DFT results

| crystal | functional | remark | Ti-N distance in the transition state (breaking bond) [Å] | magnitude of the transition state's imaginary frequency (rigid slab) [cm-1] | net Bader charge on the adsorbate in the transition state [e] | zero-point correction to the forward barrier [eV] |
|---|---|---|---|---|---|---|
| reaction Ti(N(CH3)2)(NH3)(Cp)* → Ti(NH3)(Cp)* + N(CH3)2* on N/Ti-terminated TiN(100) | rev-vdW-DF2 | a lower path, on which other bonds change too, may exist | 3.04 | 151 | 0.02 | -0.05 |